* the reaction RhO(CH2CHCH2)* → Rh(CH2CHCH2)* + O* on Rh(100): rev-vdW-DF2 (remark: this method missed its lab check) activation barrier relative to the adsorbed reactant 0.21 eV
* elementary step RuO(CHD)* → RuO* + CHD* over Ru(0001), chd: 1,3-cyclohexadiene: optB88-vdW//rev-vdW-DF2 (remark: the same calculation in rev-vdW-DF2 missed its lab check; an adsorbate's ring lies on the surface, and has nearly left its metal; the barrier may be too low, as DFT didn't follow the whole path) activation barrier relative to the adsorbed reactant 0.91 eV
* reaction Al(CH3)3* → Al(CH3)2* + CH3* on Al-terminated RuAl(100) precovered with 2.5 Me-amd per nm², 1.61 nm² cell, Me-amd: N,N'-dimethylacetamidinate: rev-vdW-DF2 (remark: this method missed its lab check on clean surfaces' barriers; the layer rearranges into a higher form than its reference, and a lower one may exist) activation barrier relative to the adsorbed reactant 0.96 eV, reverse Ea relative to isolated adsorbed products 0.87 eV
* reaction Ir(Me-amd)(CO)2* → Ir(Me-amd)(CO)* + CO* on Ir(111) precovered with 7.4 O per nm², 1.61 nm² cell, Me-amd: N,N'-dimethylacetamidinate: r²SCAN+rVV10//rev-vdW-DF2 (remark: the same calculation in rev-vdW-DF2 missed its lab check on clean surfaces' barriers; the barrier may be too high, as the path starts above the reactants' lowest state) activation barrier relative to the adsorbed reactant 0.57 eV, energy of the activated complex relative to the reactant in the gas phase -2.43 eV, transition-state destabilization relative to the clean surface, both energies referenced to the gas (positive = less stable) 1.56 eV
* the reaction MoO2Br2* → MoOBr2* + O* on Mo(110) precovered with 23.2 B per nm², 1.12 nm² cell: optB88-vdW//rev-vdW-DF2 (remark: the same calculation in rev-vdW-DF2 missed its lab check on clean surfaces' barriers; a ligand has nearly left the adsorbed molecule) activation barrier relative to the adsorbed reactant 0.26 eV
* CH3CCHC(CH3)O* → CH3CCHCCH3* + O* on the Al-terminated Ni2Al3(10-11) surface: rev-vdW-DF2 (remark: this method missed its lab check) activation barrier relative to the adsorbed reactant 0.37 eV
* elementary step *CNH2 → *CNH + *H on tetragonal-phase MoSi2(110) with mixed Mo/Si termination: optB88-vdW//rev-vdW-DF2 (remark: the same calculation in rev-vdW-DF2 missed its lab check) activation barrier relative to the adsorbed reactant 1.33 eV